First-principles data

Formula	Space group	System	Method	Strain energy [meV atom⁻¹]	Applied uniaxial stress (σ > 0 for tension) [GPa]
ScRhPt2	P4/mmm	under uniaxial strain of -2% in the [100] direction	PET-OMat-S (machine-learned potential)	3.627	-3.650
alpha-GeTe	R3m	-1% uniaxial strain along [1-100]	MACE-MPA-0 (machine-learned potential)	0.403	-0.460